Simulation summary

## Mn2FeNi (Cmmm)
PBEsol+DMFT results
largest lasting moment of a d shell in the paramagnet: 1.204 μB
largest instantaneous moment of a d shell: 2.351 μB
mass enhancement of the quasiparticles: 2.329

## Ta4WRu3 (P4/mmm)
HSE06 hybrid DFT results
calculated band gap: 0.00 eV

## Ag2CuNiIn4 (P-6m2), superlattice period 1 + 1
PBEsol+DMFT results
largest lasting moment of a d shell in the paramagnet: 0.110 μB
largest instantaneous moment of a d shell: 0.980 μB
mass enhancement of the quasiparticles: 1.203

## Zr3Ru2Ir (P4/mmm)
HSE12s results
calculated band gap: 0.00 eV

## HgGeBiSb (I212121), 1 + 1 superlattice
TPSS results
density of states within about 0.4 eV of the Fermi level: 0.176 states/eV per atom

## HfZrCSe (P-6m2)
r2SCAN meta-GGA results
density: 9.256 g/cm³
mean distance to the nearest neighbour: 2.431 Å
lattice constant a: 3.457 Å
lattice constant c: 12.50 Å
mean distance from Se to its 6 nearest neighbours: 2.781 Å

## PbZnSeTe, ultrathin sheet, two monolayers stacked with a 180° twist, selenium above zinc
HSE06+D3 results
lattice constant a: 4.267 Å
mean distance to the nearest neighbour: 2.683 Å
height between the outermost atoms: 13.35 Å
spacing of the two layers' centres: 8.371 Å

## HfZr3Ti3In (P-6m2), 1 + 1 superlattice
DFT (PBEsol) results
calculated band gap: 0.00 eV

## TlCuO2 (P63/mmc)
r2SCAN meta-GGA results
density of states within about 0.4 eV of the Fermi level: 0.598 states/eV per atom

## CoNi3S4 (P-43m)
PET-OMat-S (machine-learned potential) results
volume: 16.8 Å³/atom

## Cu6SiGe (P21/m), superlattice period 2 + 2
SG4 results
remark: doubtful: differences from other cells or methods may come from unequal k-meshes, smearings or other settings
density of states within about 0.4 eV of the Fermi level: 0.280 states/eV per atom

## Co4NiAg (Amm2)
EAM (force field) results
volume: 12.3 Å³/atom

## CoNiInBi (Pmn21)
vdW-DF-C09 results
energy of formation: 0.18 eV/atom

## Ti2Pd2SiGe (P21/m), superlattice period 2 + 2
r2SCAN meta-GGA results
mean distance from Si to its 9 nearest neighbours: 2.579 Å
mean distance from Ge to its 9 nearest neighbours: 2.622 Å

## Re2S2TeSe (Imm2), superlattice period 1 + 1
r2SCAN meta-GGA results
volume: 20.4 Å³/atom

## Ba2AuAs (Fm-3m)
HSE06 hybrid DFT results
energy of formation: -1.05 eV/atom

## LaPtCuZn2 (P4/nmm)
DFT (PBEsol) results
volume: 18.3 Å³/atom

## tetragonal BaO2 (I4/mmm)
OFR2 results
hole mass (harmonic mean over directions): 2.776 m_e

## In2SeS, ultrathin sheet, bilayer, parallel stacking, S over In
DFT-LDA results
calculated smallest direct gap: 1.242 eV

## NbCrB3 (Amm2), superlattice period 1 + 1
optPBE-vdW results
net moment: 0.12 μB/atom

## FePtCo2Mn4Pd4 (P1), 4 + 4 superlattice
DFT (PBEsol) results
remark: doubtful
volume: 13.0 Å³/atom

## Fe2Co2Al3Si (P4mm), superlattice period 2 + 2
MACE-MPA-0 (machine-learned potential) results
shear modulus (Hill average): 116.2 GPa
Young's modulus (Hill average): 291.4 GPa
highest zone-centre vibration of the computed cell: 370.2 cm⁻¹
Poisson's ratio (Hill average): 0.254
longitudinal speed of sound in a polycrystal: 7.495 km/s
transverse speed of sound in a polycrystal: 4.302 km/s

## CsKCAs2 (Cm), superlattice period 1 + 1
HSE06 hybrid DFT results
remark: doubtful
mean electron mass: 0.96 m_e

## BaSrAu3Al4As (P-4m2), superlattice period 2 + 2
r2SCAN meta-GGA results
density of states within about 0.4 eV of the Fermi level: 0.450 states/eV per atom